DFT results

Compound & Space group & Case & Method & Remark & Result \\
\hline
S10Sn3V2 & C2/m & - & DFT (r2SCAN) & doubtful: it includes the strain energy of another functional's geometry & energy of formation -0.68 eV/atom \\
Ga3In5Se7Te & Pm & neutral vacant selenium site (site 3 of 7), 32-atom cell & r²SCAN+D3(BJ) & - & mean outward shift of the defect site's first shell of neighbours -0.139 Å; largest shift of a host atom 0.513 Å \\
BaPPd & P-6m2 & neutral native barium interstitial, 24-atom cell, from the pure elements & SevenNet-l3i5 (machine-learned potential) & - & defect formation energy 2.67 eV \\
CaLa5Mg4 (110) & P4/mmm & 11.1 Å film & DFT-PBEsol & - & surface energy 0.84 J/m2 \\
CaRh4Sn2Y (11-20) & P-6m2 & 11.1 Å film & hybrid DFT (HSE06) & - & work function 3.90 eV \\
IrNi5 & P-62m & neutral nickel on the iridium site, 36-atom cell, Ir-rich & DFT-PBEsol & - & defect formation energy 0.03 eV \\
HfIr8 & I4/mmm & - & DFT (r2SCAN) & - & density of states within about 0.2 eV of the Fermi level 1.091 states/eV per atom \\
ordered Mg0.5Cd0.5Te & P1 & substitutional silver impurity at the cadmium site (site 1 of 2), 1 in 8 & AM05 & doubtful: it includes the strain energy of another functional's geometry & substitution energy 1.64 eV \\
AuCu2Sn3 & P63/mmc & neutral vacant gold site, 36-atom cell, from the pure elements & hybrid DFT (HSE06) & doubtful: it includes the strain energy of another functional's geometry & defect formation energy 0.88 eV \\
Cl6PuRb2 (10-10) & P-3m1 & 12.5 Å film & DFT-PBEsol & - & mean distance to the nearest neighbour 2.752 Å; distance between the film's outermost nuclei 10.45 Å; shortest distance between two atoms 2.540 Å \\
Ga4NbO16P2V & I-4 & - & SG4 & - & energy of mixing from Ga2VPO8 and Ga2NbPO8 in the P-4 structure -0.129 meV/atom \\
Ga2SSeTe & Cc & - & DFT-PBEsol & - & energy of formation -0.52 eV/atom \\
Sr2CuO3 & Immm & - & WC & - & density of states within about 0.4 eV of the Fermi level 0.130 states/eV per atom \\
MoFePtNi & I-4m2 & - & MACE-MPA-0 (machine-learned potential) & - & bulk modulus 238 GPa \\
Co2Fe3NiPt4 (110) & Pmm2 & 8.6 Å film & DFT (r2SCAN) & - & surface energy 1.89 J/m2 \\
HfSe3Te3Zr2 & - & freestanding sheet & DFT-PBEsol & - & density of states within about 0.4 eV of the Fermi level 0.228 states/eV per atom \\
Al2As3Ga2P & Fmm2 & substitutional tellurium impurity at the arsenic site (site 1 of 2), 1 in 12 & MACE-MPA-0+D3(BJ) (machine-learned potential) & - & substitution energy 0.09 eV \\
scheelite-type BaMoO4 & I41/a & Si substituting for O, 1 in 16 & hybrid DFT (HSE06) & - & lattice constant c 13.81 Å; mean distance from the doped site to its nearest neighbour 1.782 Å; change in volume per atom 6.117 % \\
iridium tetrafluoride (100) & Fdd2 & 9.4 Å film & HISS & - & ionization energy 7.47 eV \\
In6Al2N5P3 & Cm & neutral N interstitial, 32-atom cell, from the pure elements & r²SCAN+SOC & doubtful: it includes the strain energy of another functional's geometry & defect formation energy 2.50 eV \\
N2Sc4Se3 & C2/m & neutral vacant scandium site (3-fold site), 27-atom cell & PBE0-1/3 & - & theoretical gap between filled and empty levels 1.872 eV; net spin moment of the cell 3 μB; largest spin moment on one atom 0.700 μB \\
Cu2HgS4Si & Pmn21 & substitutional tellurium impurity at the silicon site, 1 in 4 & MACE-MPA-0 (machine-learned potential) & - & substitution energy 3.11 eV \\
Ag15In4Sb & P4/mmm & neutral Ag vacancy (site 4 of 6), 40-atom cell & DFT (r2SCAN) & - & mean outward shift of the defect site's first shell of neighbours -0.019 Å; largest shift of a host atom 0.046 Å \\
As4Ba3Ca3P2 & R32 & - & hybrid DFT (HSE06) & - & elastic Debye temperature 269.5 K \\
F5K2NaOTi (100) & I4mm & 5.9 Å film & DFT (r2SCAN) & - & ionization energy 7.01 eV \\
y-yttrium disilicate & - & substitutional selenium impurity at the oxygen site (site 5 of 5), 1 in 28 & hybrid DFT (HSE06) & - & theoretical widest gap near the Fermi level 5.889 eV; theoretical gap between filled and empty levels 5.889 eV \\
Sr2SnO4 & Cmce & Ti substituting for Sr, 1 in 8 & SCAN+rVV10 & doubtful: it includes the strain energy of another functional's geometry & substitution energy 1.59 eV \\
Ca2IrO6Rh & C2/m & - & MACE-MPA-0 (machine-learned potential) & - & energy of mixing from CaIrO3 and CaRhO3 in the Cmcm structure -7.479 meV/atom \\
Mo3S2Se6W & Pm & neutral selenium on the sulfur site (next to 2 Mo and 1 W), 24-atom cell & HISS+SOC & - & theoretical widest gap near the Fermi level 1.427 eV; theoretical gap between filled and empty levels 1.427 eV \\
CaMg3Al8 & P3m1 & Ge substituting for Al (site 4 of 4), 1 in 24 & PET-OMat-S (machine-learned potential) & - & substitution energy 0.09 eV \\
AsGe2HgP3Zn & P1 & - & DFT-PBEsol & - & bulk modulus 76 GPa \\
W4AlSe8 & F-43m & (001) surface, 15.2 Å film & r²SCAN+D3(BJ)+SOC & - & density of states within about 0.2 eV of the Fermi level 0.377 states/eV per atom \\